Calculated properties

compound & symmetry & method & result \\
\hline
BiScO4 & I41md & DD-r2SCANH with spin-orbit coupling & excess of the smallest direct bandgap over the fundamental bandgap at the DD-r2SCANH level 0.00 eV \\
BaBrO$_2$Sb & Cmcm & r2SCAN+rVV10 & formation energy per atom -2.26 eV atom⁻¹ \\
chalcopyrite As$_2$SnZn & - & DD-RSH-CAM with spin-orbit coupling & calculated energy by which the lowest direct gap exceeds the band gap with the DD-RSH-CAM functional 0.00 eV \\
Ga$_3$IrY$_2$ & Cm & r2SCAN meta-GGA & net transport spin polarization along the majority-spin direction 0.00 %; lowest plasma frequency ω$_p$ along any direction 3.24 eV; max. eigenvalue of the ω$_p$ tensor 4.74 eV; ρλ product 16.0 10⁻¹⁶ Ω m²; resistivity–mean free path product along the most favorable axis 11.4 10⁻¹⁶ Ω m²; ρλ figure of merit along the least favorable axis 20.6 10⁻¹⁶ Ω m² \\